Formula	Symmetry	System	Functional	Result
1T-zirconium ditelluride	P-3m1, no. 164	+1.6% uniaxial strain along [1-100], other dimensions held	r2SCAN+D3(BJ)	nearest-neighbor distance averaged over all atoms 2.905 Å; minimum distance from Zr to its nearest neighbors 2.905 Å; longest center-to-vertex distance in the Zr coordination polyhedron 2.916 Å
ordered In0.75Al0.25Sb	Amm2, no. 38	on the lattice of Ga3AlSb4	r2SCAN	nearest-neighbor distance averaged over all atoms 2.626 Å; average distance from the In site to its 4 nearest neighbors 2.692 Å
ordered Sn0.5Si0.5O2	Cc, no. 9	+4.5% shear strain between [001] and [010]	r2SCAN	nearest-neighbor distance averaged over all atoms 1.671 Å; minimum distance from O to its nearest neighbors 1.602 Å; longest center-to-vertex distance in the O coordination polyhedron 1.643 Å
CaMn2P2	I4/mmm	+1% biaxial strain in the (001) plane, other dimensions held	PBEsol	nearest-neighbor distance averaged over all atoms 2.393 Å; minimum distance from Ca to its nearest neighbors 3.034 Å; longest center-to-vertex distance in the Ca coordination polyhedron 3.132 Å
CdPbPSb	I2_12_12_1, no. 24	on the lattice of CdPbAsSb	r2SCAN	nearest-neighbor distance averaged over all atoms 2.721 Å; average distance from the P site to its 4 nearest neighbors 2.686 Å
CdHg3Zn4Se8	P3m1	+1.6% biaxial strain in the (10-10) plane, other dimensions held	r2SCAN	nearest-neighbor distance averaged over all atoms 2.550 Å; minimum distance from Hg to its nearest neighbors 2.661 Å; longest center-to-vertex distance in the Hg coordination polyhedron 2.681 Å
Cu7PtAu	Imm2	+2.4% biaxial strain in the (100) plane, other dimensions held	r2SCAN	nearest-neighbor distance averaged over all atoms 2.579 Å; minimum distance from Au to its nearest neighbors 2.687 Å; longest center-to-vertex distance in the Au coordination polyhedron 2.734 Å
CrPd2Rh	P4/mmm, no. 123	on the lattice of CrNi2Rh	r2SCAN	nearest-neighbor distance averaged over all atoms 2.558 Å; average distance from the Pd site to its 12 nearest neighbors 2.569 Å
Pb4GeS2Se3	R-3m	on the lattice of Pb4SnS2Se3	HSE06	nearest-neighbor distance averaged over all atoms 2.996 Å; average distance from the Ge site to its 6 nearest neighbors 2.913 Å
CrPt	P4/mmm, no. 123	-3% uniaxial strain along [001], other dimensions held	PBEsol	nearest-neighbor distance averaged over all atoms 2.637 Å; minimum distance from Pt to its nearest neighbors 2.637 Å; longest center-to-vertex distance in the Pt coordination polyhedron 2.655 Å
Sn2GePb	P-6m2, no. 187	+1.6% biaxial strain in the (10-10) plane, other dimensions held	r2SCAN	nearest-neighbor distance averaged over all atoms 2.747 Å; minimum distance from Pb to its nearest neighbors 2.882 Å; longest center-to-vertex distance in the Pb coordination polyhedron 3.028 Å
IrPb2	Fm-3m, no. 225	on the lattice of IrSn2	r2SCAN	nearest-neighbor distance averaged over all atoms 2.756 Å; average distance from the Pb site to its 4 nearest neighbors 2.756 Å
CdI2-type silicon disulfide	-	+4.5% shear strain between [0001] and [11-20]	HSE06+D3	nearest-neighbor distance averaged over all atoms 2.286 Å; minimum distance from S to its nearest neighbors 2.286 Å; longest center-to-vertex distance in the S coordination polyhedron 2.290 Å
indium phosphide (InP)	-	+4.5% shear strain between [001] and [110]	HSE06	nearest-neighbor distance averaged over all atoms 2.537 Å; minimum distance from P to its nearest neighbors 2.537 Å; longest center-to-vertex distance in the P coordination polyhedron 2.575 Å
ordered Sn0.2Ge0.8Se	Immm, no. 71	+2% uniaxial strain along [001], other dimensions held	r2SCAN	nearest-neighbor distance averaged over all atoms 2.796 Å; minimum distance from Se to its nearest neighbors 2.772 Å; longest center-to-vertex distance in the Se coordination polyhedron 2.999 Å
B1 strontium oxide	-	+3% biaxial strain in the (110) plane, other dimensions held	HSE06	nearest-neighbor distance averaged over all atoms 2.622 Å; minimum distance from O to its nearest neighbors 2.622 Å; longest center-to-vertex distance in the O coordination polyhedron 2.661 Å
cadmium gallium telluride (CdGa2Te4)	P-42m, no. 111	on the lattice of MgGa2Te4	r2SCAN	nearest-neighbor distance averaged over all atoms 2.677 Å; average distance from the Cd site to its 4 nearest neighbors 2.810 Å
WGe2	Fddd	on the lattice of TiGe2	PBEsol	nearest-neighbor distance averaged over all atoms 2.610 Å; average distance from the W site to its 10 nearest neighbors 2.765 Å
L1₂-ordered Pt3Ag	-	+1% uniaxial strain along [110], other dimensions held	r2SCAN	nearest-neighbor distance averaged over all atoms 2.809 Å; minimum distance from Ag to its nearest neighbors 2.809 Å; longest center-to-vertex distance in the Ag coordination polyhedron 2.837 Å
PdAu3Ga6	P3m1, no. 156	-	PBEsol	nearest-neighbor distance averaged over all atoms 2.581 Å; unit-cell parameter a 4.020 Å; c 13.03 Å; average Ga-site bond length (first coordination sphere) 2.799 Å
K2Al3	I4/mmm, no. 139	on the lattice of K2In3	r2SCAN	nearest-neighbor distance averaged over all atoms 3.102 Å; average Al-site bond length (first coordination sphere) 2.813 Å
NaNbS2	P-6m2, no. 187	-3% biaxial strain in the (0001) plane, other dimensions held	HSE06	nearest-neighbor distance averaged over all atoms 2.536 Å; minimum distance from S to its nearest neighbors 2.462 Å; longest center-to-vertex distance in the S coordination polyhedron 2.462 Å
ordered Sn3.5Si2.5Pb	R3m, no. 160	on the lattice of Sn7Ge2Si5	r2SCAN	nearest-neighbor distance averaged over all atoms 2.562 Å; average distance from the Pb site to its 4 nearest neighbors 2.737 Å
Zr4N3	Cmmm, no. 65	+2.4% biaxial strain in the (001) plane, other dimensions held	r2SCAN	nearest-neighbor distance averaged over all atoms 2.294 Å; minimum distance from N to its nearest neighbors 2.274 Å; longest center-to-vertex distance in the N coordination polyhedron 2.348 Å
CaOs4Sb12	Im-3	on the lattice of CaFe4Sb12	PBEsol	nearest-neighbor distance averaged over all atoms 2.611 Å; average distance from the Os site to its 6 nearest neighbors 2.561 Å
Ba2Cu2PSbF2	P4mm, no. 99	on the lattice of Ba2Cu2AsSbF2	r2SCAN	nearest-neighbor distance averaged over all atoms 2.546 Å; average distance from the P site to its 4 nearest neighbors 2.386 Å
MgNi2O4	Cmcm	on the lattice of MgTi2O4	r2SCAN	nearest-neighbor distance averaged over all atoms 1.995 Å; average distance from the Ni site to its 6 nearest neighbors 2.009 Å
Ge2H6O2Se	Cmcm, no. 63	on the lattice of Ge2H6O2S	HSE06+D3	nearest-neighbor distance averaged over all atoms 1.550 Å; average distance from the Se site to its 2 nearest neighbors 1.648 Å
AgZn5	Cmmm	+2.4% biaxial strain in the (001) plane, other dimensions held	r2SCAN	nearest-neighbor distance averaged over all atoms 2.732 Å; minimum distance from Zn to its nearest neighbors 2.718 Å; longest center-to-vertex distance in the Zn coordination polyhedron 2.873 Å
Lu3ScSb4	Pm-3m, no. 221	+3% uniaxial strain along [111], other dimensions held	r2SCAN	nearest-neighbor distance averaged over all atoms 3.046 Å; minimum distance from Sc to its nearest neighbors 3.046 Å; longest center-to-vertex distance in the Sc coordination polyhedron 3.046 Å
Sc3RhNi2Ge3	Amm2, no. 38	+4.5% shear strain between [001] and [010]	r2SCAN	nearest-neighbor distance averaged over all atoms 2.557 Å; minimum distance from Sc to its nearest neighbors 2.714 Å; longest center-to-vertex distance in the Sc coordination polyhedron 3.437 Å
Au2CuAgIn4Te8	Amm2, no. 38	+3% biaxial strain in the (001) plane, other dimensions held	r2SCAN	nearest-neighbor distance averaged over all atoms 2.774 Å; minimum distance from Ag to its nearest neighbors 2.817 Å; longest center-to-vertex distance in the Ag coordination polyhedron 2.822 Å